DFT results

Crystal & Case & Method & Remark & ΔE$_{diss}$(0 K) [eV] \\
\hline
gas-phase dissociation MnCp(CO)2(CNMe)⁻ → MnCp(CO)2 + CNMe⁻ (as loosely held pieces) & CNMe: methyl isocyanide & ωB97M-V//ωB97X-D3(BJ) & not checked against measurements; the double hybrid and the other functionals disagree; a ground state's spin is unsure; the ion is at best metastable; a dipole-bound anion wouldn't show in this basis & 1.81 \\
the gas-phase dissociation GaMe2(hmds)⁻ → GaMe(hmds) + CH3⁻ & hmds: bis(trimethylsilyl)amido & ωB97M-V//ωB97X-D3(BJ) & not checked against measurements & 3.32 \\
gas-phase dissociation Y(NHMe)3⁻ → Y(NHMe)2⁻ + NHMe & - & ωB97M-V//ωB97X-D3(BJ) & not checked against measurements & 3.24 \\
the gas-phase dissociation Cu(acac)(thf)⁺ → Cu(thf) + acac⁺ (rearranged) & acac: acetylacetonato, thf: tetrahydrofuran & ωB97M-V//ωB97X-D3(BJ) & not checked against measurements & 5.92 \\
gas-phase dissociation Fe(CO)4(NMe3)⁺ → Fe(CO)4 + NMe3⁺ & - & ωB97M-V//ωB97X-D3(BJ) & not checked against measurements; the double hybrid and the other functionals disagree; a ground state's spin is unsure & 2.44 \\
gas-phase dissociation AlH(NMe2)⁺ → AlH + NMe2⁺ (rearranged) & - & ωB97M-V//ωB97X-D3(BJ) & not checked against measurements & 1.54 \\
the gas-phase dissociation AsH(NEtMe)2⁻ → As(NEtMe)2⁻ + H & - & ωB97M-V//ωB97X-D3(BJ) & not checked against measurements; the ion is at best metastable & 1.43 \\